Calculated properties

## Si(100)-(2×1):OH,H with one OH and one H per dimer and the OH groups aligned along one side of the row, reaction O-H* + SiH2(NEt2)2 → O-SiH2(NEt2)* + HNEt2 (first ligand exchange), 1.18 nm² supercell
r2SCAN+rVV10 results
ZPE shift of the initial-state adsorption energy (before reaction): 0.02 eV
ΔZPE of reaction (separated reactants → separated products): 0.03 eV